Computed values

* 4H-SiC [P63mc]: PBE energy relative to the P3m1 structure -458.8 meV/atom
* In2PAs [P-4m2]: GFN1-xTB (tight binding) energy relative to the P3m1 structure -10.98 meV/atom
* ordered CdSe0.5Te0.5 [R3m]: MS2 (remark: doubtful: it includes the strain energy of another functional's geometry) energy relative to the P3m1 structure -1.59 meV/atom
* CuPt-ordered In0.5Ga0.5Sb: PBEsol energy relative to the P3m1 structure -10.62 meV/atom
* orthorhombic LaScO3 [Pnma]: PBEsol (remark: doubtful: it includes the strain energy of another functional's geometry) energy relative to the P3m1 structure -210.7 meV/atom
* ordered Si0.5Ge0.5 [P63/mmc]: LDA (remark: doubtful: it includes the strain energy of another functional's geometry) energy relative to the P3m1 structure 262.0 meV/atom
* B2 MgAg [Pm-3m]: SevenNet-0 (machine-learned potential) energy relative to the P3m1 structure -148.3 meV/atom
* chalcopyrite ZnSnAs2 [I-42d]: PBE energy relative to the P3m1 structure -47.20 meV/atom
* CdZnSe2 [R3m]: AM05 energy relative to the P3m1 structure -2.30 meV/atom
* ordered ZnS0.5Se0.5 [R3m]: Stillinger-Weber (force field) energy relative to the P3m1 structure 0.00 meV/atom
* InScN2 [I-42d]: SCAN (remark: doubtful: it includes the strain energy of another functional's geometry) energy relative to the P3m1 structure 27.46 meV/atom
* NaSbTe2 [R-3m]: r2SCAN energy relative to the P3m1 structure -121.7 meV/atom
* Ni1 Ru1 [R-3m]: PET-OMat-S (machine-learned potential) energy relative to the P3m1 structure 23.15 meV/atom
* zinc-blende ZnS [F-43m]: PBE (remark: doubtful: it includes the strain energy of another functional's geometry) energy relative to the P3m1 structure -0.82 meV/atom
* Co1 O2 Zn1 [R-3m], initially R-3m: PBE (remark: doubtful: it includes the strain energy of another functional's geometry) energy relative to the P3m1 structure 119.9 meV/atom
* ordered Si0.5Sn0.5 [P63/mmc]: SCAN (remark: doubtful: it includes the strain energy of another functional's geometry) energy relative to the P3m1 structure 320.9 meV/atom